* thermal atomic layer deposition of ruthenium from Ru(2,4-dimethylpentadienyl)2 and N₂O on the Ru(0001) surface, doses: 10 Pa for 2 s then 100 Pa for 10 s, with 5 s purges, dmpd: 2,4-dimethylpentadienyl: a mean-field microkinetic model on optB88-vdW//rev-vdW-DF2 (worse than guessing on published processes) (remark: this model missed its lab check; the model has no sink for the precursor's carbon, so any that stays limits growth) lower limit of the ALD temperature window (scanned from 50 to 400 °C) 325 °C